DFT results

Crystal	Symmetry	Functional	Result
MgCuMo2O8	P2	PBEsol	magnetization M 0.08 Bohr magnetons per atom
Cs6BiSbTe6	R3m	PBEsol	calculated VBM–CBM gap 0.90 eV